Computed values

| compound | symmetry | functional | result |
|---|---|---|---|
| PdSO3 | P21/m | r2SCAN+rVV10 | elastic stiffness C46 -5.3 GPa |
| Rb2Ag2VTe4 | C222, #21 | r2SCAN+rVV10 | average Bader charge of Rb 0.80 e; average Bader charge of Ag 0.07 e; average Bader charge of V 1.18 e; average Bader charge of Te -0.73 e |
| Ca2N2Se | P-1, #2 | DFT-HSE06 | calculated smallest direct band-gap energy E_g,dir 1.80 eV |
| C12H9N3O2S | P-1 | r2SCAN+rVV10 | calculated smallest direct band-gap energy E_g,dir 2.45 eV |
| CoFeCrO4 | P4_1, #76 | r2SCAN+U | volume 10.4 Å³ per atom |
| Ti2AlC | R-3m, #166 | DFT-r2SCAN | plasma frequency ω_p 3.72 eV; rms electron group velocity at E_F 4.91 ×10⁵ m/s; product of resistivity and mean free path 17.6 ×10⁻¹⁶ Ω m²; lowest Drude plasma frequency 1.96 eV; highest plasma frequency ω_p in any direction 4.34 eV; ρ × λ (best axis) 12.9 ×10⁻¹⁶ Ω m² |
| Li4NiMn3(PO4)4 | Pm, #6 | r2SCAN+U | n(O 2p) per atom summed over filled states 5.1; O 2p-band center vs. VBM (occupied states) -4.22 eV |
| Ca3Al5 | Cmcm, #63 | DFT-r2SCAN | product of resistivity and electron mean free path along the least favourable axis 75.4 ×10⁻¹⁶ Ω m² |
| RhPt5B3 | C2/m, #12 | DFT-r2SCAN | reflectivity at 450 nm 40 %; reflectivity at 550 nm 47 %; reflectivity at 633 nm 51 %; reflectivity at 650 nm 52 % |
| Ca2Ag3Ga | Cm, #8 | DFT-r2SCAN | Ca-3d N(E_F) per eV per Ca atom 0.47; Ag-4d N(E_F) per eV per Ag atom 0.050; Ga-4s N(E_F) per eV per Ga atom 0.038; Ga-4p N(E_F) per eV per Ga atom 1.26 |
| CsNa2Ca2F7 | I4/mmm | DFT-r2SCAN | electron effective mass 0.53 mₑ |
| SrMgTiPt2 | I-4m2, #119 | DFT-r2SCAN | modulus of the magnesium nuclear quadrupole coupling e²Qq/h 5.64 MHz; highest-frequency Mg NQR line 1.69 MHz; titanium electric field gradient (V_zz) 1.34 ×10²¹ V/m²; (V_xx − V_yy)/V_zz at the Ti site 0.00; modulus of the titanium nuclear quadrupole coupling e²Qq/h 7.97 MHz; highest-frequency Ti NQR line 1.71 MHz |
| La12Ga5Al | Immm, #71 | DFT-r2SCAN | product of resistivity and electron mean free path along the least favourable axis 51.3 ×10⁻¹⁶ Ω m²; transport spin polarization P_t 13 % |
| Cu4SiP10 | R3m | DFT-r2SCAN | average Bader charge of Cu 0.22 e; average Bader charge of Si 0.72 e; average Bader charge of P -0.16 e |
| Hf5TiN6 | C2/m, #12 | DFT-r2SCAN | elastic stiffness C46 49.2 GPa |
| CaPd6In | P-6m2 | DFT-r2SCAN | product of resistivity and electron mean free path along the least favourable axis 17.5 ×10⁻¹⁶ Ω m² |